Task: estimate the r2SCAN+rVV10 with HSE06 band edges result for Ge on As's site in Sr3Si2As4 in C2/c (site 8f at 0.25 0.2 0.28) (remark: further charges may be stable).
Answer: (-/0) acceptor level above the valence band 0.76 eV and (-/0) acceptor level below the conduction band 0.74 eV

Task: estimate the HSE06 result for F on Te's site in BaYCuTe3 in Cmcm (site 8f at 0 0.36 0.56).
Answer: (0/+) donor level above the valence band 1.13 eV and (0/+) donor level below the conduction band 0.03 eV

Q: What does DD-RSH-CAM give for Ga on Zr's site in ZrO2 in Pca21 (remark: further charges may be stable)?
A: The (-/+) transition level above the valence band is 1.92 eV and the (-/+) transition level below the conduction band is 4.52 eV.

Task: estimate the HSE06 result for O vacancy in RbZr2(PO4)3 in R-3c (site 36f at 0.03 0.2 0.9).
Answer: (0/2+) transition level above the valence band 3.08 eV, (0/2+) transition level below the conduction band 3.25 eV, (-/0) acceptor level above the valence band 5.65 eV and (-/0) acceptor level below the conduction band 0.67 eV

Task: estimate the HSE06 result for a lithium atom occupying a strontium lattice site in Sr₂Bi₂O₂Se₃ in C2/m, monoclinic.
Answer: (-/0) acceptor level above the valence band 0.00 eV and (-/0) acceptor level below the conduction band 1.69 eV

Q: What does r2SCAN give for a copper atom occupying a zinc lattice site paired with a lithium atom occupying a zinc lattice site in wurtzite zinc oxide?
A: The (-/0) acceptor level above the valence band is 0.44 eV.

Q: What does HSE06 give for a scandium monovacancy in ScSbTe₃ in Pnma, orthorhombic?
A: The (-/+) transition level above the valence band is 0.41 eV, the (-/+) transition level below the conduction band is 0.74 eV, the (3-/-) transition level above the valence band is 0.69 eV and the (3-/-) transition level below the conduction band is 0.46 eV.

Q: What does r2SCAN with HSE06 band edges give for a nitrogen atom occupying an oxygen lattice site in CoBO₃ in R-3c, rhombohedral?
A: The (0/+) donor level above the valence band is 1.08 eV, the (0/+) donor level below the conduction band is 2.18 eV, the (-/0) acceptor level above the valence band is 2.76 eV and the (-/0) acceptor level below the conduction band is 0.50 eV.

Task: estimate the HSE06 result for interstitial H in wurtzite ZnS in P63mc.
Answer: (-/+) transition level above the valence band 2.23 eV and (-/+) transition level below the conduction band 1.21 eV

Task: estimate the HSE06 result for a calcium interstitial in aragonite (calcium carbonate) (remark: further charges may be stable).
Answer: (0/2+) transition level above the valence band 3.87 eV and (0/2+) transition level below the conduction band 2.35 eV

Task: estimate the HSE06 result for an aluminum atom occupying a germanium lattice site in GeSi₂O₆ in C2/c, monoclinic (remark: further charges may be stable).
Answer: (-/0) acceptor level above the valence band 1.39 eV and (-/0) acceptor level below the conduction band 5.24 eV

Task: estimate the HSE06 result for Al on Si's site in Na2BeSiO4 in P21/c.
Answer: (-/0) acceptor level above the valence band 1.38 eV and (-/0) acceptor level below the conduction band 5.15 eV

Task: estimate the HSE06 result for a magnesium monovacancy in Ba₂MgB₆O₁₂ in R-3, rhombohedral.
Answer: (+/2+) double donor level above the valence band 0.67 eV and (+/2+) double donor level below the conduction band 6.52 eV

Task: estimate the r2SCAN with HSE06 band edges result for a tin atom occupying an antimony lattice site in monoclinic silver antimony sulfide in C2/c, monoclinic.
Answer: (-/0) acceptor level above the valence band 0.71 eV and (-/0) acceptor level below the conduction band 1.41 eV

Task: estimate the r2SCAN+rVV10 with HSE06 band edges result for interstitial H in Y2ZnSe4 in Fd-3m.
Answer: (-/+) transition level above the valence band 0.93 eV and (-/+) transition level below the conduction band 0.12 eV

Task: estimate the r2SCAN+rVV10 with HSE06 band edges result for O on I's site in Ba3S4I2 in C2/c (remark: further charges may be stable).
Answer: (-/0) acceptor level above the valence band 0.83 eV and (-/0) acceptor level below the conduction band 2.42 eV

Task: estimate the r2SCAN with HSE06 band edges result for hydrogen at an interstitial site in ordered GaSb₀.₅P₀.₅ in I-42d, tetragonal.
Answer: (-/+) transition level above the valence band 0.73 eV and (-/+) transition level below the conduction band 0.87 eV

Task: estimate the r2SCAN with HSE06 band edges result for Ce on Ca's site in rock-salt CaO in Fm-3m (remark: further charges may be stable).
Answer: (+/2+) double donor level above the valence band 2.78 eV and (+/2+) double donor level below the conduction band 2.53 eV

Q: What does HSE06 give for Al on Zn's site in NaZnPO4 in P21/c (remark: further charges may be stable)?
A: The (-/+) transition level above the valence band is 5.58 eV and the (-/+) transition level below the conduction band is 0.29 eV.

Task: estimate the HSE06 result for a carbon atom occupying a nitrogen lattice site paired with a magnesium atom occupying a boron lattice site in boron nitride in F-43m, cubic.
Answer: (0/+) donor level above the valence band 0.04 eV, (0/+) donor level below the conduction band 5.75 eV, (-/0) acceptor level above the valence band 1.64 eV, (-/0) acceptor level below the conduction band 4.16 eV, (2-/-) double acceptor level above the valence band 4.09 eV and (2-/-) double acceptor level below the conduction band 1.70 eV

Task: estimate the HSE06 result for Mg on Cu's site in sulvanite Cu3NbTe4 in P-43m (remark: further charges may be stable).
Answer: (0/+) donor level above the valence band 1.02 eV and (0/+) donor level below the conduction band 0.50 eV

Task: estimate the r2SCAN result for a niobium atom occupying a hafnium lattice site paired with an yttrium atom occupying a hafnium lattice site in monoclinic hafnia.
Answer: (-/0) acceptor level above the valence band 3.40 eV and (2-/-) double acceptor level above the valence band 4.00 eV

Q: What does r2SCAN with HSE06 band edges give for a sulfur interstitial in YCuS₂ in Pnma, orthorhombic (remark: further charges may be stable)?
A: The (2-/0) transition level above the valence band is 1.76 eV and the (2-/0) transition level below the conduction band is 0.91 eV.

Task: estimate the r2SCAN result for a magnesium-vacancy complex in diamond (carbon) (remark: Mg_C–v_C(-3) may not be converged; Mg_C–v_C(-4) may not be converged).
Answer: (4-/3-) transition level above the valence band 4.62 eV